DFT results

When a (01$\bar{1}$3)-oriented trigonal Y$_{2}$NaS$_{3}$ surface (P$\bar{3}$m1) is calculated with DFT (PBEsol), the surface energy is 0.60 J/m². We ran r2SCAN meta-GGA on rhombohedral Ta$_{2}$Hf$_{4}$Sc$_{2}$C$_{7}$O (R$\bar{3}$m) (no spin) and found that its formation energy is -1.29 eV per atom. We ran r2SCAN meta-GGA on monoclinic TiBiTlO$_{4}$ (P2$_{1}$/c) and found that its volume is 15.4 Å³ per atom. When Ba3CaF8 (I4/mmm) is calculated with r2SCAN meta-GGA, the formation energy is -4.17 eV per atom. We ran r2SCAN meta-GGA on the (10-12) surface of TlScTeO6 (P321) and found that its surface energy is 1.41 J/m². When tetragonal Ir$_{2}$CaSiAs (P4/nmm) is calculated with r2SCAN meta-GGA, the formation energy is -0.82 eV per atom. When Ag24TcSb7O31F (P1) is calculated with r2SCAN meta-GGA (remark: the magnetic order is undecided), the net magnetic moment is 0.05 μB per atom. We ran r2SCAN meta-GGA on orthorhombic Nb$_{2}$GeB$_{2}$ (Pmmn) and found that its volume is 12.1 Å³ per atom.